DFT results

## Zn6S5Se (C2, no. 5), neutral selenium-on-sulfur antisite defect (SeS) (site 1 of 3), 36-site supercell, all Δμ = 0 relative to the elemental phases
SevenNet-0+D3(BJ) (machine-learned potential) results
energy of formation: 0.43 eV

## Ta2FeB2 (P4/mbm), neutral Ta-on-Fe antisite, 30-atom cell, from the pure elements
DFT (PBEsol) results
energy of formation: 0.81 eV

## Sn3SiS4Te4 (P1, no. 1)
HSE06+D3(BJ) results
median photon energy of the optical transitions: 5.247 eV

## SrPb2Ti3O9 (strontium lead titanium oxide) (Pm, no. 6), substitutional niobium on the titanium site (NbTi) (site 2 of 3), 1/6 substitution
r2SCAN+SOC results
energy of substitution: 1.63 eV

## La2Y2BiSb (Imma)
r2SCAN+D3(BJ)+SOC results
atomic volume: 31.5 A^3/atom

## Mg4ZrNb3N8 (magnesium zirconium niobium nitride) (R-3m, no. 166)
r2SCAN meta-GGA results
density of states within about 0.4 eV of the Fermi energy: 0.273 states/eV per atom

## W-Mo compound W3Mo (I4/mmm, no. 139)
r2SCAN meta-GGA results
computed band gap: 0.00 eV

## SnGe5N8 (I-4, no. 82), neutral missing germanium atom (VGe) (site 2 of 2), 28-atom supercell
HSE06 hybrid DFT results
computed largest energy gap near the Fermi level: 1.570 eV
computed energy of the lowest unoccupied state relative to the highest occupied state: 1.570 eV
total spin magnetic moment of the cell: 4 Bohr magnetons
maximum atom-resolved spin moment: 0.572 Bohr magnetons

## Ti4CuGaN2 (titanium copper gallium nitride) (P-6m2, no. 187), substitutional cobalt on the copper site (CoCu), 1/4 substitution
optB86b-vdW results
density of states within about 0.4 eV of the Fermi energy: 0.614 states/eV per atom

## cubic spinel Ge3N4, substitutional tungsten on the germanium site (WGe) (6-fold site), 1/24 substitution
DFT-LDA results
remark: doubtful
total spin magnetic moment of the cell: 0.147 Bohr magnetons
maximum atom-resolved spin moment: 0.094 Bohr magnetons

## MoAl4 (I4/m)
SevenNet-0 (machine-learned potential) results
remark: doubtful: it relaxed to a cell whose proportions differ from the given one's by over 8%
Hill shear modulus: 14.14 GPa
E_VRH: 40.74 GPa
elastic constant C11: 144.5 GPa
elastic constant C12: 117.2 GPa
elastic constant C13: 100.9 GPa
elastic constant C33: 120.1 GPa

## Ca2Pt3AlGe4 (calcium platinum aluminum germanide) (P-4m2, no. 115), neutral missing calcium atom (VCa), 30-atom supercell
r2SCAN meta-GGA results
average nearest-neighbor outward relaxation at the defect site: -0.016 Å
largest displacement of a host atom: 0.100 Å

## Ca-Au-Zn compound CaAu3Zn3 (P63/m, no. 176), (0001)-oriented surface, t_film = 10.5 Å
r2SCAN meta-GGA results
avg. NN distance rNN: 2.606 Å
separation of the film's two opposite outermost atomic planes: 8.963 Å
smallest interatomic separation: 2.517 Å

## Ga2Al2Te5Se (P1)
PET-OMat-S (machine-learned potential) results
atomic volume: 31.9 A^3/atom

## chalcopyrite CuBSe2 (I-42d, no. 122), (110)-oriented surface, t_film = 9.3 Å
DFT-LDA results
ionisation energy: 5.34 eV

## In3Al3P5Sb (P3m1), Ge substituting for Al (site 2 of 3), 1 in 12
r2SCAN+SOC results
remark: doubtful: it includes the strain energy of another functional's geometry
energy of substitution: 1.86 eV

## Sn3PtS6Se2 (P3m1, no. 156), substitutional antimony on the selenium site (SbSe) (next to 3 Pt), 1/6 substitution
r2SCAN meta-GGA results
remark: doubtful
total spin magnetic moment of the cell: 0.125 Bohr magnetons
maximum atom-resolved spin moment: 0.021 Bohr magnetons

## La-Au-In-Ga compound LaAuInGa2 (Imm2, no. 44)
PET-OMat-S (machine-learned potential) results
remark: without LO-TO splitting
highest-frequency Γ mode without LO–TO splitting: 211 cm⁻¹

## Sc-Ru-Sn compound Sc6Ru5Sn (Immm, no. 71)
DFT (PBEsol) results
lowest optical-branch frequency at the BZ center (negative for an imaginary mode): 92.76 cm⁻¹

## In3Al5P8 (R3m), Si substituting for P (site 1 of 8), 1 in 24
HSE06 hybrid DFT results
remark: doubtful: it includes the strain energy of another functional's geometry
energy of substitution: 2.35 eV

## scheelite ZrGeO4, substitutional manganese on the germanium site (MnGe), 1/4 substitution
HSE06 hybrid DFT results
computed largest energy gap near the Fermi level: 3.116 eV
computed energy of the lowest unoccupied state relative to the highest occupied state: 3.116 eV
total spin magnetic moment of the cell: 3 Bohr magnetons
maximum atom-resolved spin moment: 2.646 Bohr magnetons

## Nb-W-Mo compound NbW2Mo3 (Cmmm, no. 65), (010)-oriented surface, t_film = 9.5 Å
mBEEF results
density of states within about 0.2 eV of the Fermi energy: 1.425 states/eV per atom

## Ta-Ti-Mo compound Ta2Ti2Mo5 (Fmm2, no. 42)
SCAN+rVV10 results
density of states within about 0.4 eV of the Fermi energy: 0.929 states/eV per atom

## Zr-Rh-Pd-Al compound Zr3Rh2PdAl3 (P-62m, no. 189)
DFT (PBEsol) results
atomic volume: 17.0 A^3/atom

## zinc-blende MgTe, substitutional germanium on the tellurium site (GeTe), 1/16 substitution
r2SCAN+D3(BJ) results
total spin magnetic moment of the cell: 2 Bohr magnetons
maximum atom-resolved spin moment: 0.703 Bohr magnetons

## TaNb2MoAs4 (tantalum niobium molybdenum arsenide) (P1, no. 1)
HSE06 hybrid DFT results
ΔHf: -0.68 eV atom⁻¹

## Sn2Te3 (tin telluride) (R-3m, no. 166), atomically thin sheet, 2 ML
r2SCAN+rVV10+SOC results
E_vac − EF: 4.88 eV

## Mg2GaPN4 (Pmn21, no. 31), substitutional arsenic on the nitrogen site (AsN) (site 3 of 3), 1/16 substitution
r2SCAN meta-GGA results
lattice constant a: 6.272 Å
cell parameter along the b axis: 5.762 Å
cell length c: 5.119 Å
average nearest-neighbor distance at the doped site: 2.199 Å
ΔV_atom/V_atom: 5.299 %

## ZnC2O4 (P21/c), Ag substituting for Zn, 1 in 4
DD-r2SCANH results
remark: doubtful
computed largest energy gap near the Fermi level: 3.807 eV

## Mg2Ac2Ge2IBr (P2/m, no. 10)
rev-vdW-DF2 results
hole conductivity effective mass (directional harmonic mean): 0.554 m_e
alloy formation enthalpy from the R-3m parent compounds MgAcGeBr and MgAcGeI: 1.828 meV per atom

## D022-TiNi3, (100)-oriented surface, t_film = 7.1 Å
AM05 results
remark: doubtful: it includes the strain energy of another functional's geometry
surface formation energy: 3.01 J/m²

## Ti-Cu-Al compound TiCuAl (I4mm, no. 107), neutral missing titanium atom (VTi), 27-site supercell, all Δμ = 0 relative to the elemental phases
HSE06 hybrid DFT results
remark: doubtful: it includes the strain energy of another functional's geometry
energy of formation: 2.34 eV